| Formula | Case | Theory | Remark | Result |
|---|---|---|---|---|
| CHNH2* → CHNH* + H* on θ-CuAl2(101) (Al/Cu-terminated) | - | harmonic transition-state theory on optB88-vdW//rev-vdW-DF2 | the same calculation in rev-vdW-DF2 missed its lab check on barriers | log10 kf(200 °C) in s⁻¹ 4.0; log10 kf(300 °C) in s⁻¹ 5.6; log10 kf(400 °C) in s⁻¹ 6.8; log₁₀(k_−1/s⁻¹), reverse step, per site with θ = 1 for each reacting adsorbate, T = 300 °C 2.3 |
| the reaction Si2H6* → 2 SiH3* on Ru/Si-terminated CsCl-type RuSi(110) precovered with 3.1 PF3 per nm² | 0.97 nm² cell | harmonic transition-state theory on r2SCAN+rVV10//rev-vdW-DF2 | the same calculation in rev-vdW-DF2 missed its lab check on clean surfaces' barriers; an adsorbate has partly split; it may split as it lands; the barrier may be too low, as DFT didn't follow the whole path | log10 kf(200 °C) in s⁻¹ 1.2; log10 kf(300 °C) in s⁻¹ 3.2; log10 kf(400 °C) in s⁻¹ 4.6 |
| SiH2OC(CH3)(CHC(CH3)(O))* → acac* + SiH2* on Rh(100) | acac: acetylacetonate | harmonic transition-state theory on optB88-vdW//rev-vdW-DF2 | the same calculation in rev-vdW-DF2 missed its lab check on barriers; the saddle is mainly another motion than the bond's breaking; a reactant or product has no intact minimum; further bonds break past the saddle | log10 kf(200 °C) in s⁻¹ 11.8; log10 kf(300 °C) in s⁻¹ 12.0; log10 kf(400 °C) in s⁻¹ 12.1 |
| Ir(acac)(CO)2* → Ir(CO)2* + acac* step on Ir(211) with 6.6 CH3 per 100 Å² preadsorbed | 1.82 nm² cell, acac: acetylacetonate | harmonic transition-state theory on RPBE//rev-vdW-DF2 | may be too fast, as any rise to the separated fragments isn't counted; the reactant is unbound in this method, so this means little | log10 kf(200 °C) in s⁻¹ 13.0; log10 kf(300 °C) in s⁻¹ 13.1; log10 kf(400 °C) in s⁻¹ 13.1 |